ZnSnN2 (space group Pmc21), temperature: 50 by PET-MAD, anharmonic (SCPH), on a structure that the potential relaxed and DFT didn't => lowest static phonon frequency in the supercell at 50 K (SCPH, machine-learned potential) 69 1/cm, static frequency of the softest cell-doubling mode at 50 K (SCPH, machine-learned potential) 69 1/cm, static frequency of the lowest Γ-point optical phonon at 50 K from SCPH with a machine-learned potential 89 1/cm, lattice anharmonicity σ from SCPH calculations at 50 K with a machine-learned force field 0.18, volume at 50 K from SCPH with a machine-learned potential 13.53 A^3/atom, vibrational free energy at 50 K from SCPH with a machine-learned potential 66.1 meV atom⁻¹